[r2SCAN meta-GGA] Mn2FeN3 (#15), (0 0 1) slab: vacuum work function = 4.30 eV
[r2SCAN meta-GGA] Mg3Pd4Si (P4/mmm), (103) surface: vacuum work function = 4.30 eV
[r2SCAN meta-GGA] Co5Pt4 (#139), (1 1 0) slab: vacuum work function = 5.02 eV
[r2SCAN meta-GGA] Mg2Pt4Ge (P4/mmm), (001) surface: vacuum work function = 5.13 eV
[r2SCAN+rVV10] Cu3Ti-type Cu3Sn, (1 2 1) slab: vacuum work function = 4.68 eV
[r2SCAN meta-GGA] Ta4GeC3 (#166), (0001) slab: vacuum work function = 5.16 eV
[r2SCAN meta-GGA] CaZr2N3 (#164), (01-13) slab: vacuum work function = 2.20 eV
[r2SCAN meta-GGA] LaNiIrAs2 (P4/nmm), (112) surface, no spin: vacuum work function = 3.91 eV
[r2SCAN meta-GGA] A15 V3Pt (#223), (3 2 1) slab: vacuum work function = 4.05 eV
[r2SCAN+rVV10] Hf2TaTe2 (I4/mmm), (001) surface: vacuum work function = 3.89 eV
[r2SCAN meta-GGA] NiBe3 (#225), (1 1 0) slab, ISPIN = 1: vacuum work function = 5.17 eV
[r2SCAN meta-GGA] VW (Imma), (116) surface: vacuum work function = 4.11 eV
[r2SCAN meta-GGA] Ti6Al2O (#225), (1 1 0) slab: vacuum work function = 3.49 eV
[r2SCAN+rVV10] Au3Sn (#194), (10-13) slab: vacuum work function = 4.74 eV
[r2SCAN meta-GGA] Hf3C2As2 (#164), (0001) slab: vacuum work function = 5.17 eV
[DFT (PBEsol)] La6IrGa2 (#189), (10-10) slab: vacuum work function = 2.58 eV
[r2SCAN+D4] Hf2O2N (#71), (1 1 0) slab: vacuum work function = 3.86 eV
[r2SCAN meta-GGA] Mo5Ga (#164), (01-12) slab: vacuum work function = 4.69 eV
[r2SCAN+rVV10] famatinite (Cu3SbS4), (1 0 2) slab: vacuum work function = 5.41 eV
[r2SCAN meta-GGA] Lu2NiSn6 (#65), (1 5 1) slab, ISPIN = 1: vacuum work function = 4.25 eV
[r2SCAN meta-GGA] Zr3As (#86), (1 1 1) slab: vacuum work function = 3.66 eV
[r2SCAN meta-GGA] LiMg6Ni (I4/mmm), (114) surface, no spin: vacuum work function = 3.90 eV
[r2SCAN meta-GGA] Si4BC4P (#160), (11-20) slab: vacuum work function = 5.08 eV
[r2SCAN meta-GGA] Ni2PtGa3 (P212121), (106) surface, no spin: vacuum work function = 4.76 eV
[r2SCAN meta-GGA] CaIr2Al2 (I4/mmm), (102) surface: vacuum work function = 3.65 eV
[r2SCAN+rVV10] Pd4Pt4Bi (#139), (3 0 1) slab: vacuum work function = 5.21 eV
[r2SCAN meta-GGA] Y2PdSn6 (#65), (1 5 1) slab: vacuum work function = 4.14 eV
[r2SCAN meta-GGA] L21 Co2HfAl, (3 3 1) slab: vacuum work function = 3.86 eV
[r2SCAN meta-GGA] NiCuSb2 (#164), (20-21) slab, ISPIN = 1: vacuum work function = 4.62 eV
[DFT (PBEsol)] Ti2BeN (#63), (0 0 1) slab: vacuum work function = 3.82 eV
[DFT (PBEsol)] corundum-type Ti2O3 (R-3c), (11-23) surface: vacuum work function = 2.97 eV; vs experiment: Ti2O3 (R-3c): work function = 3.9 eV (single crystal, (10-12) face, UHV cleaved)
[r2SCAN meta-GGA] ZrCu2Zn3 (#191), (21-31) slab: vacuum work function = 4.32 eV